Formula & Symmetry & System & Theory & Remark & Result \\
\hline
4H-SiC & - & C self-interstitial adjacent to the C self-interstitial (C_i–C_i), 4H polytype, charge +1, Cs symmetry, local vibrational mode: the 2nd highest of 4, shared by the defect's C and C & r²SCAN & - & harmonic frequency 1325 cm-1; wavenumber ν̃ in the harmonic approximation with both defect C atoms labelled with C-13 instead of C-12 1298 cm-1; harmonic vibrational frequency with carbon-13 substituted for carbon-12 at a neighboring site 1.43 Å from the defect's carbon atom 1311 cm-1 \\
(CH3)3CNH2 adsorbed on Ir(111) precovered with 1.9 hfac per nm² & - & 1.61 nm² cell, hfac: hexafluoroacetylacetonate & rev-vdW-DF2 & this method missed its lab check on clean surfaces; the clean surface's cell may differ in width & adsorption energy difference from the bare surface (positive if weaker) -0.38 eV \\
amorphous Si3N4 with 4.3 F and 4.3 NH per nm² & - & etch step (*N)SiF3 + Cl(g) → *N• + SiClF3(g) (Cl• breaking the last Si-N back bond, from the Si side; once the site has reacted with 2 HF), initial bond lengths at one Si site: Si–F 1.57, 1.58, 1.58 Å, Si–N 1.67 Å, cell area 1.16 nm² & r²SCAN+rVV10 & not checked against measurements; its edge-sharing tetrahedra may be unusually reactive; one patch of a glass that a learned potential made; one site of one small amorphous model; the surface is metastable, as it has a lower form; without the halogen atom's spin-orbit coupling & ΔE_rxn (separated reactants → separated products) 0.33 eV \\
elementary step CH3CH2CH2CH3* → CH3CH2CH2CH2* + H* on the Si-terminated (210) surface of HfSi (cell with b < c < a) & - & - & harmonic transition-state theory on optB88-vdW//rev-vdW-DF2 & the same calculation in rev-vdW-DF2 missed its lab check on barriers & log10 k_fwd (s⁻¹) at 200 °C 2.0; log10 k_fwd (s⁻¹) at 300 °C 3.8; log10 k_fwd (s⁻¹) at 400 °C 5.0; log10 of the reverse reaction rate per site in s⁻¹ at unit coverages and 300 °C 9.3; common logarithm of the reaction probability per molecule striking the surface from the gas at 300 °C -7.1 \\
beta-Ga2O3 & C2/m & Ge-for-Ga substitution adjacent to a Fe-for-Ga substitution (Ge_Ga–Fe_Ga), charge 0, spin 2, on the Ga site with 4 O at a mean 1.84 Å and the Ga site with 6 O at a mean 2.00 Å, about C1 symmetry, nucleus: O with 2 Ga at 1.81 Å and 1 Fe at 2.00 Å, 2.0 Å from the atom with the most spin & HSE & - & ¹⁷O Fermi contact term -13.3 MHz; ¹⁷O dipolar hyperfine coupling T (A∥ = a_iso + 2T) -1.17 MHz; ¹⁷O NQCC 5.87 MHz; EFG asymmetry parameter η 0.42; Voronoi atomic spin population ρ 0.059 electrons; s-orbital spin population in the atom's PAW sphere 0.006 electrons \\
gaseous AlFCl & - & name: chlorofluoroaluminium & binary-encounter-Bethe (BEB) theory on G0W0 levels//ωB97X-D3(BJ) & not checked against measurements & incident electron energy at maximum ionization cross section 73 eV \\
a-InGaZnO4 at a low density of 5.53 g/cm³ & - & O atom (bonded to 1 In, 1 Ga and 1 Zn; 2.50 Å from the defect) at an O vacancy with one H 2.7 Å away (charge -1; as H on metal; the missing O was bonded to 2 In and 1 Zn; the metals nearest to the vacant site are Zn at 1.7 Å, In at 1.7 Å, In at 2.3 Å, Zn at 3.2 Å and In at 3.3 Å) & r²SCAN & not checked against measurements; a learned potential made the glass; metals trap two of the electrons, and in HSE06 such forms are almost never as stable as charge +1; without the cell's charged background, about 0.2 eV higher per unit of positive charge; with the core hole its sign may differ & O 1s XPS binding energy shift (initial-state approximation) referenced to the mean of all O sites in the defect-free film -0.12 eV; initial-state O 1s core-level shift (CLS) from the same atom's binding energy in the pristine structure -0.07 eV \\
pyridine adsorbed on GaN(10-10), with one F on each top Ga and one H on each top N & - & adsorbed as the whole molecule, 1.01 per square nanometre & r²SCAN+rVV10 & not checked against measurements & energy of adsorption, negative when adsorption is favorable -0.76 eV \\
a single Co adatom on Mo(110) with Mn in a quarter of its top layer & - & - & RPBE & the same calculation in r2SCAN+rVV10 missed its lab check on metal adatoms; the added element's arrangement is assumed & E_ads (vs. isolated atom, negative = bound) -3.874 eV \\
a Ge vacancy near the interface of pseudomorphic Ge on Si(001) & - & 0.7 Å into the Ge from interface 1, at a site bonded to 2 Ge + 2 Si & HSE & one site in one model & net spin moment of the cell at charge -1 1 μB; smallest Si-Si interatomic distance across the vacant site (charge state -1) 2.76 angstrom; maximum Hirshfeld spin moment on a single atom (Ge), charge state -1 0.16 μB \\
Al–N bond scission in Al(OH)F(H2O)-NHAl(OH)2(H2O), a molecular model of AlN, via acidic hydrolysis with H3O⁺ in water & - & 1 M etchant, +3 explicit H2O, hydrolytic cleavage & LC-ωPBE-D3(BJ)/SMD//B3LYP-D4 & this method missed its lab check; includes the metal's uptake of water; the metal may hold too few waters; forms with a further bridge, which can be much lower, were left out & G(reactant complex) − G(separated reactants) at 25 °C -36.1 kJ/mol; Gibbs energy of the transition state relative to the separated reactants (Al-N breaking and H transfer, 25 °C) 38.5 kJ/mol; ΔG(separated reactants → product complex) at 25 °C -89.2 kJ/mol \\
the reaction acac* → CH3C(CH)O* + CH3CO* on Al/Cu-terminated η2-CuAl(001) (axes b < c < a) & - & acac: acetylacetonate & rev-vdW-DF2 & - & TS bond distance of the cleaving C–C bond 2.10 angstrom; imaginary frequency of the transition state (magnitude, rigid slab) 240 cm-1; net charge on the adsorbate at the saddle point (Bader partitioning) -2.41 e; zero-point energy contribution to the forward activation barrier -0.07 eV \\
protonolysis reaction MoCl5(g) + HBr(g) → MoBrCl4(g) + HCl(g) & - & - & ωB97X-D3(BJ) & - & molar reaction entropy ΔrS at T = 298 K and p = 1 bar 4.7 J/(mol K); change in zero-point energy on reaction 0.6 kJ/mol \\
rutile SnO2 & P4_2/mnm & O vacancy adjacent to a Zn-for-Sn substitution (V_O–Zn_Sn), charge +1, spin 1/2, about Cs symmetry, nucleus: Zn with 4 O at 1.93 to 2.07 Å, part of the defect, 2.3 Å from the atom with the most spin & HSE & - & zinc-67 nuclear quadrupole coupling constant (NQCC) 26.7 MHz; EFG asymmetry parameter η 0.34; Voronoi atomic spin population ρ -0.004 electrons; s-orbital spin population in the atom's PAW sphere -0.001 electrons; net p-electron spin within the atom's projector augmented-wave sphere -0.002 electrons \\
interstitial H near the interface of amorphous Al2O3 on monolayer MoS2 & - & 2.4 Å into the amorphous Al2O3 from interface 1, bonded to 1 O at charge +1, bonded to 1 H at charge -1 & HSE06+D3(BJ) & one site in one model; a metastable level; the defect moves or rebonds away from this site; this method missed its lab check & trap level Et(0/-1) measured from EV of the MoS2 monolayer 1.16 eV; (0/-1) thermodynamic charge transition level referenced to the conduction-band minimum of monolayer MoS2, positive downward 0.96 eV; thermodynamic transition level ε(0/-1) relative to the valence band maximum of amorphous Al2O3 1.81 eV; CTL (0/-1) depth below the a-Al2O3 CBM 3.63 eV \\
AlH2I on the Al-terminated (110) surface of D0₂₃ ZrAl3 & - & - & rev-vdW-DF2 & this method missed its lab check & Ead (negative = bound) -2.32 eV; formation energy relative to Al(s), HI(g) and H2(g) -2.37 eV \\